Calculated properties

low-density amorphous InGaZnO4 (4.75 g/cm³), Zn atom (bonded to 4 O; 3.14 Å from the defect) at an O vacancy (charge 0; the missing O was bonded to 2 In and 1 Ga; nearest metals Ga at 1.4 Å, In at 2.0 Å, In at 2.0 Å, Ga at 3.1 Å and Zn at 3.1 Å) by LAK on r2SCAN geometries (remark: such values missed their lab check; a learned potential made the glass) -> zinc-67 quadrupolar coupling C_Q 26.9 MHz
amorphous InZnO_x (In/Zn = 2/1), Zn atom (bonded to 3 O; to 4 O without the defect; 2.50 Å from the defect) at an O vacancy holding two H (charge +2; as one H on metal and a hydroxyl; the missing O was bonded to 2 In and 2 Zn; nearest metals Zn at 2.2 Å, In at 2.2 Å, Zn at 2.3 Å, In at 2.6 Å and In at 2.9 Å) by r2SCAN (remark: such values missed their lab check; a learned potential made the glass; includes a lasting rearrangement of the glass) -> zinc-67 quadrupolar coupling C_Q 44.8 MHz, η (EFG) 0.34
amorphous Ga-Zn oxide (Ga:Zn = 1:2), Zn atom (bonded to 5 O; to 4 O without the defect; 3.77 Å from the defect) at interstitial H (charge -1; as H on metal; nearest metals Ga at 1.5 Å, Ga at 2.6 Å, Zn at 2.9 Å, Zn at 3.0 Å and Ga at 3.1 Å) by LAK on r2SCAN geometries (remark: such values missed their lab check; a learned potential made the glass; usually not the lowest form at this charge; includes a lasting rearrangement of the glass) -> zinc-67 quadrupolar coupling C_Q -22.9 MHz
a-InGaZnO (In:Ga:Zn = 1:4:1), Zn atom (bonded to 5 O; to 4 O without the defect; 2.61 Å from the defect) at an O vacancy (charge +2; the missing O was bonded to 1 Ga and 2 Zn; nearest metals Ga at 2.2 Å, Zn at 2.4 Å, Zn at 2.6 Å, Ga at 3.2 Å and Ga at 3.5 Å) by r2SCAN (remark: such values missed their lab check; a learned potential made the glass; includes a lasting rearrangement of the glass) -> zinc-67 quadrupolar coupling C_Q -32.9 MHz, η (EFG) 0.63